V6SiC4 (P63/mmc); r2SCAN; volume: 10.3 Å³ per atom
orthorhombic NbPRh (Pnma, No. 62), (1 1 2) surface; r2SCAN; surface energy: 1.86 J/m²